DFT results

3-atom indium nucleus on the surface of monolayer WSe$_{2}$, prior to any reaction with the substrate | DFT-PBEsol (remark: the same calculation in r2SCAN+rVV10 missed its lab check) | energy of the heaped or upright form less the flat-lying form: 0.31 eV
surface reaction SiH$_{2}$I$_{2}$(ad) → SiHI$_{2}$(ad) + H(ad) on the Si termination of tetragonal MoSi$_{2}$(112) in the presence of preadsorbed Si (16.9 atoms per nm²), surface cell area 1.24 nm² | r²SCAN+rVV10//rev-vdW-DF2 (remark: not checked against measurements; the surface itself rearranges; the layer rearranges into a lower form than its reference; the layer has a lower arrangement that the search missed) | reaction energy (each species adsorbed separately): -1.61 eV
amorphous In-Ga-Zn oxide (In:Ga:Zn = 5:1:6), O atom (bonded to 1 In, 1 Ga and 1 Zn; 2.50 Å from the defect) at an O vacancy holding one H (charge -1; as H on metal; the missing O was bonded to 1 In, 1 Ga and 1 Zn; nearest metals Ga at 1.6 Å, In at 2.2 Å, Zn at 2.9 Å, In at 3.3 Å and In at 3.5 Å) | LAK on r²SCAN geometries (remark: such values missed their lab check; a learned potential made the glass; it may ionize in a larger cell; metals trap two of the electrons, and in HSE06 such forms are almost never as stable as charge +1) | quadrupole coupling C_Q of ¹⁷O: 4.58 MHz
dissociation step *CH$_{2}$C(O)N → *CH$_{2}$ + *NCO on the (111) facet of Cu | harmonic transition-state theory on rev-vdW-DF2 (remark: this method missed its lab check on barriers) | log10 of the forward rate constant in s⁻¹ (200 °C): 6.4 | log10 of the forward rate constant in s⁻¹ (300 °C): 7.7 | log10 of the forward rate constant in s⁻¹ (400 °C): 8.7 | log10 of the backward rate constant in s⁻¹ (300 °C, per site at unit coverages): 3.2
4H-SiC, missing silicon atom complexed with a carbon-on-silicon antisite, 4H polytype, charge -2, spin 1, on the hexagonal site of Si and the quasi-cubic site of Si, about C1 symmetry, nucleus: Si with 4 C at 1.87 to 1.91 Å, 1.89 Å from the atom with the most spin, mean of 2 alike | DFT-HSE06 | net spin on the atom (in its Voronoi cell): 0.007 electrons | net s spin on the atom (in its PAW sphere): -0.004 electrons | net p spin on the atom (in its PAW sphere): -0.009 electrons | net d spin on the atom (in its PAW sphere): 0.010 electrons
wurtzite AlN co-doped with Be (4.17% of cation sites) and Zr (4.17% of cation sites), fully relaxed, single Al$_{44}$Be$_{2}$Zr$_{2}$N$_{48}$ SQS | r²SCAN+rVV10 (remark: this method missed its lab check) | optical permittivity perpendicular to c: 4.38 | optical permittivity along c: 4.60
gaseous ZnCl2(PMe3) | PBE0-D3(BJ) | shortest Zn-Cl distance (centre to ligand): 2.140 Å | longest Zn-Cl distance (centre to ligand): 2.156 Å | Zn-P distance (centre to ligand): 2.386 Å | intrinsic atomic orbital charge on the central Zn: 1.32 e | Bader charge on the central Zn: 1.02 e
Ag (Fm$\bar{3}$m), hydrogen interstitial at an intrinsic-type stacking fault with (111) fault plane, relative to the most stable bulk site | r²SCAN (VASP) (remark: not checked against measurements) | site energy (0.0 Å from the fault's middle, beside 6 Ag): -0.017 eV | site energy (0.6 Å from the fault's middle, beside 4 Ag): 0.062 eV | site energy (2.4 Å from the fault's middle, beside 6 Ag): -0.011 eV | site energy (4.8 Å from the fault's middle, beside 6 Ag): 0.000 eV | site energy (12.4 Å from the fault's middle, beside 4 Ag): 0.064 eV
amorphous form of InGaZnO$_{4}$, O atom (neighbours Zn at 2.10 Å (which has 4 O), In at 2.11 Å (4 O), In at 2.28 Å (5 O), In at 2.42 Å (5 O); 2.45 Å from the defect) at an O vacancy (charge 0; the missing O was bonded to 3 In; nearest metals In at 1.7 Å, In at 1.8 Å, In at 2.1 Å, Zn at 3.1 Å and In at 3.2 Å) | LAK on r²SCAN geometries (remark: such values missed their lab check; a learned potential made the glass) | quadrupole coupling C_Q of ¹⁷O: 4.30 MHz | field-gradient asymmetry η: 0.15
amorphous mixed oxide of indium, gallium and zinc in the atomic proportions 1:3:2, Ga atom (bonded to 4 O; 2.43 Å from the defect) at an O vacancy holding one H (charge -1; as H on metal; the missing O was bonded to 3 Ga; nearest metals Ga at 1.4 Å, In at 2.1 Å, Zn at 2.4 Å, Ga at 3.3 Å and Ga at 3.4 Å) | DFT-r2SCAN (remark: not checked against measurements; a learned potential made the glass; metals trap two of the electrons, and in HSE06 such forms are almost never as stable as charge +1; without the cell's charged background, about 0.2 eV higher per unit of positive charge; with the core hole its sign may differ) | initial-state Ga 1s binding-energy shift (relative to its element's mean in the defect-free film): -0.01 eV | initial-state Ga 1s binding-energy shift (relative to the same atom without the defect): -0.15 eV
hydroxylated monoclinic HfO2(-111), with 2.3 terminal OH and 2.3 bridging OH per nm², Mo atom (in F4HMoO; bonded to 4 F and O, and to 2 O of the surface) of the adsorbed product of the step O-MoF5* + H2O → O-MoF4(OH)* + HF (earlier: MoF6 binds at O-H and loses F as HF), coverage 0.76 per nm² | r²SCAN+rVV10 (remark: the product may have lower forms) | shortest bond length Mo-F: 1.85 Å | longest bond length Mo-F: 2.17 Å | bond length Mo-O: 2.01 Å | shortest bond length Mo-O (to the surface): 1.72 Å | longest bond length Mo-O (to the surface): 2.03 Å | height above the adsorbate-free surface's top heavy atom: 0.8 Å
quartz (SiO$_{2}$) (P3$_{2}$21), missing silicon atom complexed with a fluorine-on-oxygen substitution, charge 0, spin 1/2, about C1 symmetry, nucleus: F with 1 Si at 1.58 Å, part of the defect, 3.15 Å from the atom with the most spin | DFT-HSE06 | net spin on the atom (in its Voronoi cell): -0.001 electrons
W(110) (clean surface), reaction HfCp2Cl2 → Hf(C5H5)2Cl* + Cl* (HfCp2Cl2 = dichlorobis(cyclopentadienyl)hafnium) at a full inhibitor layer of acetylacetone (enol) (bound by Hacac → C5H7O2* + ½ H2; 2.7 per nm²), 1.48 nm² supercell | r²SCAN+rVV10 (remark: not checked against measurements; a product has no bond to the surface, and might desorb; other bonds change too; the inhibitors move aside, over an unknown barrier) | reaction energy (from the separated reactants to the adsorbed products): -0.14 eV
oxygen vacancy (V_O) close to the interface between amorphous HfO$_{2}$ and amorphous In$_{3}$GaZn$_{2}$O$_{8}$, 2.9 Å into the amorphous In3GaZn2O8 from interface 1, total charge 0, reaction: the O vacancy + H2 → 2 H on its cations | HISS (remark: one path at one site in one model; not checked against measurements) | energy of the transition state relative to the neutral site alone and H2 in the gas: 2.13 eV | energy of the final state relative to the neutral site alone and H2 in the gas: 0.71 eV
Si$_{0.5}$Ge$_{0.5}$(100)-(2×1):H with one H per dimer atom, C atom (in C3H7O2; bonded to 3 H and C) of reacted EtCOOH (turned into C3H7O2 (with H from the slab, on Si)), coverage = 0.82/nm2 | HSE06 ΔSCF on r²SCAN+rVV10 geometries (remark: not checked against measurements; one random arrangement of the alloy; other products may be lower) | core-level C 1s binding-energy shift (relative to C bonded to 3 H and C in gaseous EtCOOH): -1.17 eV
H-terminated Si(001)-(2×1), band of the Si-H stretch of SiH bonded to three Si (one mode per cell) at the reacting site after the step BH3(g) + H* → BH2* + H2(g) (at a surface Ge atom next to Si), cell area 2.4 nm² | r²SCAN+rVV10 (remark: the product may have lower forms) | harmonic wavenumber: 2187 cm-1 | anharmonic wavenumber (Morse estimate): 2108 cm-1 | harmonic wavenumber with D in place of H: 1573 cm-1
SiCl$_{2}$/Ir(111) | detailed balance with unit sticking on RPBE//rev-vdW-DF2 (remark: the same calculation in rev-vdW-DF2 missed its lab check on binding energies) | log10 of the desorption rate constant in s⁻¹ (200 °C): -9.9 | log10 of the desorption rate constant in s⁻¹ (300 °C): -5.2 | log10 of the desorption rate constant in s⁻¹ (400 °C): -1.9
one Sn atom on free-standing monolayer 1T-TiS2 with one S vacancy in the upper face | rev-vdW-DF2 on r²SCAN+rVV10 geometries (remark: not checked against measurements) | barrier to pass through the sheet from where it lands (from above): 3.24 eV | barrier to pass through the sheet from where it lands (from below): 3.15 eV
transition state of the gas-phase reaction Ru(C2H5)Cp(CO) + SiH3OH → RuH(OSiH3)(C2H5)Cp(CO), singlet path; second reactant: a molecular model of a lone silanol, in its smallest model; surface modeled: silica | ωB97X-D3(BJ) | magnitude of the imaginary frequency: 1102 cm-1 | total Hirshfeld charge on the first reactant's atoms: 0.27 e
rock-salt Zn$_{0.67}$Mg$_{0.33}$O with 4.17% Y substitution and 2.08% compensating cation vacancies (both per cation site), fully relaxed, single Zn$_{29}$Mg$_{16}$Y$_{2}$O$_{48}$ SQS | DFT-r2SCAN (remark: not checked against measurements) | lattice constant a: 4.277 Å
gas-phase DEA reaction SnClI + e⁻ → SnI + Cl⁻ | PBE0-D3(BJ)//ωB97X-D3(BJ) (remark: not checked against measurements) | thermochemical threshold energy at 0 K: 0.29 eV
bare Al(111) slab, O atom (bonded to 2 O, and to Al of the surface) of intact adsorbed O3, coverage = 0.91/nm2 | RPBE ΔSCF on r²SCAN+rVV10 geometries (remark: not checked against measurements; at best metastable, as a reacted form is lower) | core-level O 1s binding-energy shift (relative to O bonded to 2 O in gaseous O3, after adding the adsorbate-free surface's work function): -9.71 eV
Mo-for-Ir substitution in amorphous Ir$_{45}$Ta$_{55}$, average over sites | PBEsol on r²SCAN geometries (remark: not checked against measurements; a learned potential made the glass; only 2 sites gave a value) | substitution energy (against bulk Mo and bulk Ir): 1.08 eV
*CH$_{3}$C(CH$_{2}$)O → *CH$_{3}$C(CH)O + *H over Ru(0001) | optB88-vdW//rev-vdW-DF2 (remark: the same calculation in rev-vdW-DF2 missed its lab check) | activation barrier from the adsorbed reactant: 0.34 eV
β-Si$_{3}$N$_{4}$(0001) surface terminated with 6.0 NH$_{2}$ and 6.0 NH per nm², band of the rock of NH2 bonded to two Si (one mode per cell) at the reacting site before the step N-MoF5* + NH3 → N-MoF4(NH2)* + HF (earlier: MoF6 binds at N-H and loses F as HF; one surface proton had also moved), cell area 1.5 nm² | DFT-PBEsol (remark: not checked against measurements; less sure, as it couples to atoms that were held) | infrared intensity (per cell, field normal to the surface): 0.9 km/mol
wurtzite GaN with Sc on 41.7% of the cation sites, (0001) film at -2% biaxial strain, one quasi-random Ga28Sc20N48 cell | DFT (LDA) (remark: not checked against measurements) | lattice constant a: 3.237 Å | lattice constant c: 5.253 Å
neutral Br atom interacting with a neutral Pb atom in vacuum, lowest state found, E(AB) − E(A) − E(B) | scalar-relativistic r²SCAN (remark: not checked against measurements) | interaction energy (0.35 Å apart): 9822.3 eV | interaction energy (0.4 Å apart): 6790.6 eV | interaction energy (0.45 Å apart): 4789.6 eV | interaction energy (0.5 Å apart): 3413.6 eV | interaction energy (0.6 Å apart): 1844.8 eV | interaction energy (0.7 Å apart): 1078.5 eV
O vacancy capturing one H in amorphous Ga-Zn-O (Ga:Zn = 1:2), average over sites | HISS (remark: a learned potential made the glass; not checked against measurements) | lowest single-hop barrier (charge +1, from H on metal to a hydroxyl): 1.59 eV | lowest single-hop barrier (charge +1, H moves among the metals): 1.99 eV
wurtzite ZnO (P63mc), interstitial Fe | DD-RSH-CAM (remark: this charge state isn't settled) | distance from the Fe atom to its nearest neighbour, O (charge +3): 1.83 Å | distance from the Fe atom to its nearest neighbour, O (charge +2): 1.90 Å
extra Rb atom in fluorosilicate glass (SiOF) with 7% F, charge state q = +1, arithmetic mean over cells | DFT-r2SCAN (remark: the glass is a bond-switching model) | Bader charge of Rb (at the transition state of migration): 0.91 e | net spin moment (at the transition state of migration): 0 μB | distance from Rb to its nearest atom (at the transition state of migration): 2.59 Å | strain energy of the glass (at the transition state of migration): 0.88 eV
TaSi2 (P6222), Ta vacancy | r²SCAN + dilute-defect thermodynamics (remark: this method missed its lab check on diffusion in compounds) | effective (Arrhenius) formation energy at 300 °C (stoichiometric crystal): 2.00 eV | effective (Arrhenius) formation energy at 300 °C (0.2 at.% excess Si): 0.00 eV | effective (Arrhenius) formation energy at 300 °C (0.2 at.% excess Ta): 4.26 eV
reaction Al(N(CH3)2)2(CH3)* → Al(N(CH3)2)2* + CH3* on Al-terminated Al3Ti(110) | optB88-vdW//rev-vdW-DF2 (remark: the same calculation in rev-vdW-DF2 missed its lab check) | activation barrier from the adsorbed reactant: 0.78 eV | energy of the transition state relative to the gas-phase reactant: -1.86 eV